DFT results

S at the Σ11 (113)[1-10] STGB of Cu (fcc), substitutional at Cu site, 4.72 solute atoms/nm²
functional: r²SCAN
min. S-Cu interatomic distance, d_min: 2.37 angstrom
Bader charge on the sulfur solute: -0.73 e
Δδ_n (normal expansion, relative to clean GB): 0.05 angstrom